DFT results

Crystal	Case	Theory	Remark	Result
Zn in place of Al or Ga at the interface of AlN on GaN(0001)	2.85×10¹⁴ per cm²	HSE	-	segregation energy (from the interior of GaN) -0.04 eV; segregation energy (from the interior of AlN) -0.19 eV; partition energy (inside AlN less inside GaN) 0.14 eV
interface between Zr(0001) and NaCl(001)	-	r²SCAN+rVV10 with HSE06 band edges	-	electron barrier 1.75 eV
ZrGe<sub>2</sub> deposited on GaN(000-1)	-	r²SCAN	-	interface energy 1.00 J/m²
Hg0.5Cd0.5Se0.6875Te0.3125/In0.875Ga0.125As on InAs0.9375Sb0.0625(110)	-	HSE06 + SOC	-	theoretical second layer's gap 0.165 eV
BiInO<sub>3</sub>/LaSc<sub>0.5</sub>Lu<sub>0.5</sub>O<sub>3</sub> interface (substrate: BiInO<sub>3</sub>(001))	-	a dielectric-dependent hybrid + SOC	-	hole barrier from the first layer into the second 0.613 eV; theoretical first layer's gap 3.432 eV; theoretical second layer's gap 6.326 eV
F-43m AlP(100)/I-42d ZnSiAs<sub>2</sub>(100) heterojunction, coincidence cell 3	-	r²SCAN+rVV10 with dielectric-dependent hybrid r²SCAN band edges	not checked against measurements	valence offset (film less substrate) -1.08 eV; conduction offset (film less substrate) -0.30 eV
Nb<sub>3</sub>Os deposited on Si(110)	-	r²SCAN with HSE06 band edges	this method failed its lab check	electron barrier 0.39 eV; hole barrier 0.73 eV
V deposited on ZnO(000-1)	-	r²SCAN	-	interface energy -2.89 J/m²
Cm ScAl<sub>3</sub>N<sub>4</sub>(010) [wurtzite (11-20)] grown on Immm CsS(011)	-	r²SCAN+rVV10	-	work of separation 0.61 J/m²; shortest distance across 2.62 Å; interface dipole 1.40 eV
Fddd RuAl2(001) on R-3c Al2O3(0001)	-	r²SCAN+rVV10 with HSE06 band edges	-	valence offset (film less substrate) 4.52 eV; conduction offset (film less substrate) -3.08 eV
ZrO<sub>2</sub>/crystalline Pt<sub>3</sub>Nb interface, with 4.5 O/nm² at the interface	-	r²SCAN	a learned potential made the glass	work function of the parted electrode 5.616 eV; unrelaxed work of separation 3.258 J/m²
VSi2 on Ge(111)	-	r²SCAN	-	interface energy 1.82 J/m²